Calculations on a surface Mo atom (bonded to 10 Mo, and to 2 C and N of the adsorbate; level with the adsorbate-free surface's top heavy atom) beside intact adsorbed imidazole on clean Mo(110) (coverage = 0.89/nm2) with r²SCAN ΔSCF on r²SCAN+rVV10 geometries (remark: its lab check passed, but had no case like this) yield a core-level Mo 3d5/2 binding energy (from the Fermi level, calibrated to one measured line) of 227.65 eV, a core-level Mo 3d5/2 binding-energy shift (relative to the substrate's own line) of -0.25 eV, an initial-state part of the Mo 3d5/2 shift (relative to the substrate's own line) of -0.25 eV and a final-state (screening) part of the Mo 3d5/2 shift (relative to the substrate's own line) of 0.00 eV.